Simulation summary

compound	symmetry	system	functional	remark	result
amorphous In-Ga-O with In:Ga = 3:1	-	O atom (bonded to 3 In at 2.03 to 2.21 Å), defect-free, quenched sample 3	LAK on r2SCAN geometries	such values missed their lab check; a learned potential made the glass	¹⁷O quadrupole coupling constant (C_Q) 4.01 MHz
SiOCH, modeled as methylated amorphous SiO₂ with 2.8 Si-CH₃ and 1.4 OH per nm²	-	3-hexyne adsorbed, 1.45 nm² cell	transition-state theory on r2SCAN+rVV10	not checked against measurements; one patch of a glass that a learned potential made; the slab may have a lower form	molecular desorption activation energy from the local Arrhenius slope at 250 °C 0.65 eV; lg(A/s⁻¹) for desorption of the undissociated molecule, T = 250 °C 16.6; log10 of the rate constant for non-dissociative desorption in s⁻¹ at 150 °C 8.8; log10 of the rate constant for non-dissociative desorption in s⁻¹ at 250 °C 10.3; log10 of the rate constant for non-dissociative desorption in s⁻¹ at 350 °C 11.3; log10 of the rate constant for non-dissociative desorption in s⁻¹ at 450 °C 12.0
Al₃Sc	No. 221	germanium on an aluminum site at an antiphase domain boundary lying on (111), with a shift of 1/2[1-10], relative to its site in the bulk	RPBE on rescaled r2SCAN geometries (VASP)	not checked against measurements	segregation energy at a site with 8 aluminum and 4 scandium neighbours, 1.1 Å from the fault centre -0.186 eV; segregation energy at a site with 9 aluminum and 3 scandium neighbours, 1.1 Å from the fault centre -0.102 eV
Ni(CO)₄* on Al/Ni-terminated NiAl(110) precovered with 4.3 C₂H₅/nm²	-	0.94 nm² cell	RPBE//rev-vdW-DF2	the same calculation in rev-vdW-DF2 missed its lab check on clean surfaces	energy of adsorption (negative = exothermic) 0.67 eV
beta-Si3N4	P63/m	interstitial Fe, charge -2, spin 1, about Cs symmetry, nucleus: N with 3 Si at 1.70 to 1.89 Å and 1 Fe at 2.37 Å, 2.37 Å from the atom with the most spin, mean of 2 alike	HSE06	-	principal component of A(¹⁴N) with the smallest absolute value -0.32 MHz; ¹⁴N principal hyperfine coupling constant (middle by magnitude) 0.45 MHz; ¹⁴N HFC tensor principal value of greatest magnitude 4.21 MHz; core-polarization contribution to the ¹⁴N isotropic hyperfine coupling constant -0.37 MHz
gas-phase dissociative ionization e⁻ + RhMe(CO)3 → RhMe(CO)2 + CO⁺ + 2 e⁻	-	-	ωB97M-V//ωB97X-D3(BJ)	not checked against measurements	minimum energy thermochemically required for the reaction at 0 K 15.61 eV
gas-phase dissociative ionization e⁻ + GaMeBr → GaBr + CH3⁺ + 2 e⁻	-	-	r2SCAN-D4//ωB97X-D3(BJ)	not checked against measurements	minimum energy thermochemically required for the reaction at 0 K 11.04 eV
ethylenediamine-promoted hydrolytic cleavage of the Si–N bond of Si(NH₂)₃-NHSiH₃ (a cluster representing silicon nitride) in water	-	3 further explicit waters, etchant at 1 mol/L, associative path	r2SCAN-D4/SMD//B3LYP-D4	this method missed its lab check; the change with temperature is unreliable; probably overstates the barrier, as another protonated group would leave first; ωB97M-V's Si-N barriers are far below those from measured etch rates	log10 of the reaction rate per bond in 1/s from the Eyring equation at 80 °C with 1 M etchant 2.0
wurtzite Al0.75Sc0.25N with Zr on 6.25% of the cation sites and compensating vacancies on 2.08% of the cation sites	-	(0001) film at +2% biaxial strain, one quasi-random Al32Sc12Zr3N48 cell	r2SCAN+rVV10	-	mean basal-plane Born effective charge of Al (⊥ c) 2.66 e; mean Born effective charge of aluminum parallel to the c axis 2.83 e; mean basal-plane Born effective charge of Sc (⊥ c) 2.98 e; mean Born effective charge of scandium parallel to the c axis 3.46 e; mean basal-plane Born effective charge of Zr (⊥ c) 3.85 e; mean Born effective charge of zirconium parallel to the c axis 4.70 e
m-ZrO₂(1̄11) hydroxylated with 4.5 bridging OH nm⁻²	-	reaction [C6H5N]H* + HfCl4 → [C6H5N]HfCl3* + HCl at a full inhibitor layer of aniline (bound by aniline + OH* → C6H6N* + H2O; 2.3 per nm²), 1.33 nm² cell, gas at 10 Pa	transition-state theory on rev-vdW-DF2//r2SCAN+rVV10	not checked against measurements; a higher saddle may lie on the way; from a constrained structure, not a true saddle; the true top may be higher; with estimated vibrations	log10 of the site-normalised net rate (s⁻¹) at 150 °C, parallel reactions not considered 0.4; log10 of the site-normalised net rate (s⁻¹) at 250 °C, parallel reactions not considered 0.6; log10 of the site-normalised net rate (s⁻¹) at 350 °C, parallel reactions not considered 0.4
gaseous InI2⁻	-	singlet, anion of: indium diiodide	ωB97X-D3(BJ)	-	ω_1 (harmonic, 3 modes in ascending order) 45 cm⁻¹; ω_2 (harmonic, 3 modes in ascending order) 143 cm⁻¹; ω_3 (harmonic, 3 modes in ascending order) 152 cm⁻¹
N vacancy near the Si₃N₄/polar-GaN interfaces	-	4.0 Å into the amorphous Si3N4 from interface 2, the N face, (000-1), of GaN against Si3N4, at a site bonded to 3 Si	HSE06	one site in one model; not converged with the cell's size; this method missed its lab check; includes rebonding	configuration coordinate displacement ΔQ for the +3/+1 transition 11.8 amu^½ Å
Cl⁻ production by DEA to gas-phase MoCl₂Br₃ with MoClBr₃ as the neutral fragment	-	-	ωB97M-V//ωB97X-D3(BJ)	not checked against measurements	minimum energy thermochemically required for the reaction at 0 K -1.92 eV
ZrAu₃	No. 59	with the a axis shorter than b	PBEsol	not checked against measurements	G/A (ballistic) across (111) 0.518 ×10¹⁵ S/m²; mean ballistic G/A, averaged over all planes 0.540 ×10¹⁵ S/m²
AlAs	No. 216	(111) CTB, a rotation twin, under 2% compressive biaxial strain in the plane	HSE06 on r2SCAN geometries	not checked against measurements	planar fault energy 5.8 mJ/m²
regular Si-O bond near the interface of HfO2/SiO2 on Si0.75Ge0.25(001) strained to Si	-	0.5 Å into the amorphous SiO2 from interface 1, the upper (001) face of Si0.75Ge0.25 against SiO2, total charge 0, reaction: Si-O + NH3 → Si-NH2 + H-O	RPBE	one path at one site in one model; not checked against measurements	ETS − EIS 3.35 eV